Relaxed structures from a DFT study of the aqueous cleavage of the Ge-H bond of Ge(GeH3)3-H (a cluster model of germanium) by NH2O⁻; 3 further explicit waters

They can include metastable forms and fragments. Learned potentials proposed many of the starting structures.

The reactants' complex (4 Ge, 18 H, 1 N and 4 O atoms, charge -1, singlet), relaxed in B3LYP-D4 in a continuum of water:
27
pbc="F F F"
Ge 2.781 -0.947 -0.037
Ge 1.469 0.103 1.73
Ge -0.31 -1.348 2.554
Ge 0.643 2.288 1.021
H 2.427 0.336 2.927
O -0.967 -0.486 -1.09
N -0.514 0.069 -2.325
O -2.106 2.277 -2.542
O -2.834 0.958 -0.082
O -0.376 -2.981 -0.922
H 2.303 -0.514 -1.437
H 2.686 -2.487 0.043
H 4.272 -0.56 0.091
H -0.664 -0.956 4.008
H 0.15 -2.822 2.563
H -1.594 -1.245 1.712
H -0.745 2.586 1.629
H 0.525 2.371 -0.512
H 1.607 3.403 1.485
H 0.5 0.213 -2.244
H -0.618 -0.652 -3.048
H -1.461 1.502 -2.577
H -2.56 2.098 -1.695
H -2.436 1.426 0.666
H -2.073 0.382 -0.471
H -0.585 -1.977 -0.972
H 0.48 -3.039 -0.474

The products' complex (4 Ge, 18 H, 1 N and 4 O atoms, charge -1, singlet), relaxed in B3LYP-D4 in a continuum of water:
27
pbc="F F F"
Ge -2.518 -0.463 0.896
Ge -0.603 0.968 0.364
Ge -0.225 1.627 -1.962
Ge 0.913 1.741 2.119
H 3.317 1.804 -0.756
O 0.6 -0.733 -0.066
N 0.892 -1.647 0.981
O -0.386 -2.145 -2.062
O 1.462 -3.845 -0.582
O -1.697 2.63 0.707
H -3.65 -0.186 -0.124
H -3.098 -0.141 2.294
H -2.229 -1.982 0.853
H -1.582 1.727 -2.702
H 0.68 0.686 -2.789
H 0.407 3.038 -2.015
H 0.207 1.791 3.494
H 1.381 3.18 1.8
H 2.183 0.875 2.285
H 1.551 -1.19 1.62
H 0.901 -3.528 -1.315
H 2.748 1.319 -0.618
H -0.126 -1.675 -2.867
H 1.342 -3.112 0.091
H 0.035 -1.799 1.529
H -0.026 -1.575 -1.312
H -2.481 2.635 0.138

An intermediate (4 Ge, 18 H, 1 N and 4 O atoms, charge -1, singlet), relaxed in B3LYP-D4 in a continuum of water:
27
pbc="F F F"
Ge 2.319 2.845 -0.404
Ge 0.188 1.501 0.015
Ge -0.328 1.074 -2.335
Ge 1.255 -0.239 1.356
H -0.55 2.616 0.803
O -1.824 0.446 0.376
N -2.303 0.562 1.713
O 0.566 -2.521 -1.673
O -1.713 -3.4 2.036
O -1.897 -2.037 -0.296
H 2.949 3.473 0.879
H 2.153 4.064 -1.366
H 3.499 2.042 -1.036
H 0.877 0.36 -2.997
H -1.577 0.205 -2.594
H -0.522 2.41 -3.092
H 2.241 0.367 2.383
H 0.286 -1.159 2.131
H 2.105 -1.146 0.431
H -1.068 -2.193 -0.792
H -1.576 0.186 2.336
H 0.641 -1.912 -2.424
H 1.224 -2.191 -1.038
H -2.328 1.566 1.931
H -1.768 -2.897 1.179
H -0.983 -2.976 2.512
H -1.866 -1.046 -0.032
